Q: What does r²SCAN+rVV10 give for triclinic C12H36AgBiI12N4 [P-1, triclinic]?
A: The elastic constant C45 is 0.0 GPa, the elastic constant C46 is 0.3 GPa and the elastic constant C56 is -0.4 GPa.

Task: estimate the r²SCAN result for tetragonal intermetallic TiRu4Ga3 [I4/mmm, tetragonal].
Answer: elastic constant C11 386 GPa, elastic constant C12 133 GPa, elastic constant C13 167 GPa, elastic constant C33 361 GPa, elastic constant C44 118 GPa and elastic constant C66 87.4 GPa

Q: What does r²SCAN+rVV10 give for monoclinic C8H8Cl2CoN2S2 [C2/c, monoclinic]?
A: The elastic constant C46 is 2.5 GPa.

Task: estimate the r²SCAN result for orthorhombic Ti3C2 (titanium carbide) [Fddd, orthorhombic].
Answer: elastic constant C11 356 GPa, elastic constant C12 106 GPa, elastic constant C13 82.5 GPa, elastic constant C22 343 GPa, elastic constant C23 90.4 GPa and elastic constant C33 390 GPa